At the GGA-PBEsol level, PtCdSeTe in P4/mmm shows a density of states within about 0.2 eV of the Fermi energy of 0.396 states/eV per atom and a ⟨v_F⟩ of 8.902 10⁵ m/s.

At the GGA-PBE level, K2ReF4Cl2 in P4/mmm (at 3 GPa) (remark: doubtful) shows a density of states within about 0.2 eV of the Fermi energy of 0.415 states/eV per atom.